First-principles data

Within DFT-r2SCAN, the Pt_Pd defect in HfPd (Cmcm, #63) (on 1 of 12 sublattice sites) is found to have a lattice constant a of 3.308 Å, a lattice constant b of 10.31 Å, a lattice constant c of 4.337 Å, a mean distance from the doped site to its 9 nearest neighbours of 2.816 Å and a change in volume per atom of 0.055 %.

Bi substituting for Sn (site 1 of 3) in Sn5S8Se2 (P-3m1) (1 in 15) was studied in r2SCAN+D3(BJ), where its lattice constant a equals 3.707 Å, its lattice constant c equals 30.06 Å, its mean distance from the doped site to its 6 nearest neighbours equals 2.721 Å and its change in volume per atom equals 0.850 %.

The Fe_Pb defect in tetragonal O3PbTi (on 1 of 8 sublattice sites) was studied in DFT-r2SCAN, where its lattice constant a equals 3.841 Å, its lattice constant c equals 4.487 Å, its mean distance from the doped site to its 8 nearest neighbours equals 2.480 Å and its change in volume per atom equals -0.050 %.

Ge3Si3Sn2 (P3m1, #156) ((0001) biaxial strain ε_∥ = -1.5%, ordered-cell indexing) was studied in DFT-PBEsol, where its lattice constant a equals 4.033 Å and its lattice constant c equals 13.55 Å.

The Na_Ag defect in chalcopyrite AgAlSe2 (I-42d, #122) (on 1 of 10 sublattice sites) was studied in DFT-HSE06, where its lattice constant a equals 6.048 Å, its lattice constant c equals 10.92 Å, its mean distance from the doped site to its 4 nearest neighbours equals 2.783 Å and its change in volume per atom equals 0.708 %.

Within DFT-r2SCAN, Ta3W4Mo (P4/mmm) is found to have a lattice constant a of 3.207 Å, a lattice constant c of 12.85 Å, a density of 17.26 g/cm³, a mean distance to the nearest neighbour of 2.767 Å and a shortest distance between two atoms of 2.746 Å.

Zn substituting for Fe in YFeC (P42/mmc) (1 in 8) was studied in DFT-r2SCAN, where its lattice constant a equals 3.702 Å, its lattice constant c equals 6.919 Å, its mean distance from the doped site to its 2 nearest neighbours equals 1.887 Å and its change in volume per atom equals 0.532 %.

AlIO6Ra (P312, #149) was studied in DFT-r2SCAN, where its lattice constant a equals 5.075 Å and its lattice constant c equals 6.009 Å.